Calculated properties

* amorphous InGaZnO4 with a low mass density of 5.24 g cm⁻³, O atom (of those within 4 Å) whose 1s level changes most at an O vacancy (charge +2): LAK ΔSCF on r2SCAN geometries (remark: not checked against measurements; a learned potential made the glass; without the cell's charged background, about 0.2 eV higher per unit of positive charge; some sites aren't minima in HSE06; most sites include a lasting rearrangement of the glass) O 1s XPS binding-energy shift from the element's mean in the defect-free film (32-site average) 0.37 eV, ΔBE(O 1s) relative to the O mean in the defect-free film (min of 32 sites) -1.02 eV, shift in O 1s core-electron binding energy (ΔCEBE) from the O average of the film without defects, maximum of 32 sites 1.34 eV, O 1s core-level binding energy shift relative to the O average in the defect-free film, averaged over the 3 sites bonded to 1 Ga and 2 Zn 0.40 eV, mean O 1s core-level binding-energy shift over the 3 sites bonded to 2 In, 1 Ga and 1 Zn (relative to the O mean in the defect-free film) 0.43 eV, O 1s core-level binding energy shift relative to the O average in the defect-free film, averaged over the 3 sites bonded to 2 In and 1 Zn -0.36 eV